We ran rev-vdW-DF2 on *Hf(NH)Cl → *HfNCl + *H on the Hf/N-terminated HfN(100) facet (remark: this method puts whole depositions too far uphill; the program warned about an electronic state) and found that its reaction energy (each species adsorbed separately) is 0.51 eV.

We ran optB88-vdW//r²SCAN+rVV10 on the reaction N-H* + AlEt3 → N-AlEt2* + C2H6 (AlEt3 = triethylaluminium) on amorphous Si3N4 with surface densities of 4.3 NH2 and 4.3 NH per nm² (1.16 nm² of surface per supercell) (remark: r2SCAN+rVV10 missed its lab check on barriers; its edge-sharing tetrahedra may be unusually reactive; one patch of a glass that a learned potential made; the slab has a lower form) and found that its activation barrier (from the adsorbed state) is 1.02 eV and its transition-state energy (relative to the separated reactants) is -0.85 eV.